First-principles data

Calculations on La2YMoO6 in P1 with DFT-HSE06 (remark: not the ground state; doubtful) yield a conduction-band effective mass of 2.28 m₀.

With r2SCAN+D3(BJ), we obtain for Li$_{2}$CaMgCl$_{6}$ (lithium calcium magnesium chloride) in R3, No. 146 (remark: doubtful) a conduction-band effective mass of 1.30 m₀.

Calculations on GaZrCN in R3m, No. 160 with r2SCAN+rVV10 yield a conduction-band effective mass of 0.45 m₀.

With DFT-r2SCAN, we obtain for AlB$_{2}$P$_{2}$Sb in P3m1, No. 156 a conduction-band effective mass of 0.36 m₀.

With r2SCAN+D3(BJ), we obtain for Mg$_{2}$In$_{2}$S$_{3}$Te$_{2}$ in P-3m1, No. 164 a conduction-band effective mass of 0.32 m₀.

Calculations on Tl$_{4}$InBr$_{3}$I$_{2}$ in C2/m, No. 12 with DFT-PBEsol yield a conduction-band effective mass of 0.25 m₀.

Calculations on Zr2Sn2PtS10 in P-3m1 with rSCAN yield a conduction-band effective mass of 0.68 m₀.

With DFT-PBEsol, we obtain for SrLuAgSe$_{3}$ (strontium lutetium silver selenide) in Cmcm, No. 63 a conduction-band effective mass of 0.63 m₀.

Calculations on HgAlSI in P3m1, No. 156 with DFT-PBEsol (remark: doubtful: it relaxed to a cell whose proportions differ from the given one's by over 8%) yield a conduction-band effective mass of 0.23 m₀.

Calculations on AgZn$_{2}$InSe$_{4}$ (silver zinc indium selenide) in I-42m, No. 121 with DFT-HSE06 yield a conduction-band effective mass of 0.12 m₀.

Calculations on ordered Mg$_{0.5}$Hg$_{0.5}$Te in Pmn2$_{1}$, No. 31 with r2SCAN-L yield a conduction-band effective mass of 0.09 m₀.

With mTASK, we obtain for ordered MgSn$_{0.5}$Si$_{0.5}$N$_{2}$ in I-42m, No. 121 a conduction-band effective mass of 0.27 m₀.

Calculations on NaCdI$_{3}$ (sodium cadmium iodide) in C2/m, No. 12 with rVV10 yield a conduction-band effective mass of 0.26 m₀.

With vdW-DF3-opt1, we obtain for BiAsOS$_{2}$ in Ima2, No. 46 a conduction-band effective mass of 0.35 m₀.

With r2SCAN+rVV10, we obtain for MgBiSbF$_{12}$ in P1, No. 1 a conduction-band effective mass of 1.42 m₀.

Calculations on NaPbIrH$_{6}$ (sodium lead iridium hydride) in F-43m, No. 216 with vdW-DF-cx yield a conduction-band effective mass of 0.48 m₀.

Calculations on NbOClBr$_{2}$ in C2, No. 5 with DFT-PBEsol yield a conduction-band effective mass of 3.50 m₀.

Calculations on BaRaSe$_{2}$ (barium radium selenide) in Pmmm, No. 47 (superlattice with a 3 + 3 repeat) with GAM (remark: doubtful) yield a conduction-band effective mass of 0.46 m₀.

Calculations on ordered CaCu$_{2}$Te$_{1.5}$Se$_{0.5}$ in Cm, No. 8 with HISS yield a conduction-band effective mass of 0.22 m₀.

Calculations on CaLaAgSeTe$_{2}$ in Cmcm, No. 63 with DFT-PBEsol (remark: doubtful: two programs disagree under PBEsol) yield a conduction-band effective mass of 0.77 m₀.

With DFT-PBEsol, we obtain for BaSnTe$_{2}$ (barium tin telluride) in R-3m, No. 166 a conduction-band effective mass of 0.19 m₀.

Calculations on Ca4TeO3 in Pm-3m with DFT-r2SCAN yield a conduction-band effective mass of 0.48 m₀.

Calculations on SrSnS$_{2}$ (strontium tin sulfide) in Cm, No. 8 with DFT-PBEsol (remark: doubtful: the gap is so narrow that the bands may be inverted) yield a conduction-band effective mass of 0.15 m₀.

Calculations on LaBrI$_{2}$ in P2$_{1}$/m, No. 11 with DFT-HSE06 yield a conduction-band effective mass of 1.07 m₀.

Calculations on ordered Ba$_{1.5}$Sr$_{0.5}$AuO$_{2}$I in Cm, No. 8 with DFT-r2SCAN (remark: doubtful) yield a conduction-band effective mass of 0.64 m₀.

Calculations on Cs$_{3}$Bi$_{3}$SeS$_{5}$ in Cm, No. 8 with DFT-PBEsol yield a conduction-band effective mass of 0.21 m₀.

With SCAN, we obtain for Sn$_{2}$TeSe$_{2}$S$_{4}$ in C2, No. 5 a conduction-band effective mass of 0.52 m₀.

With r2SCAN+D3(BJ), we obtain for Po$_{3}$Se$_{2}$S$_{4}$ in P1, No. 1 (remark: doubtful) a conduction-band effective mass of 0.30 m₀.

With DFT (LDA), we obtain for NaTaF$_{6}$ (sodium tantalum fluoride) in Fm-3m, No. 225 (remark: doubtful) a conduction-band effective mass of 6.02 m₀.

With DFT-HSE06, we obtain for BeCd$_{4}$Se$_{3}$Te$_{2}$ in Imm2, No. 44 a conduction-band effective mass of 0.13 m₀.

Calculations on LiIBr2 in P63/mmc with DFT-PBEsol yield a conduction-band effective mass of 0.33 m₀.

With DFT-r2SCAN, we obtain for BaBeSbH in P3m1, No. 156 a conduction-band effective mass of 0.67 m₀.